compound  case  theory  remark  length of the shortest magnesium–oxygen bond [angstrom]  max. Mg-O bond distance [angstrom]  surface–adsorbate Mg–N bond length [angstrom]
hydroxylated MgO(111), with 13.1 bridging OH per nm²  surface Mg atom (bonded to 5 O, and to N of the adsorbate; 1.1 Å below the adsorbate-free surface's top heavy atom; one of 3 alike) beside the adsorbed product of the step OH* + aniline → NHPh* + H2O, coverage 1.09 per nm²  r²SCAN+rVV10  the product may have lower forms  2.00  2.10  2.28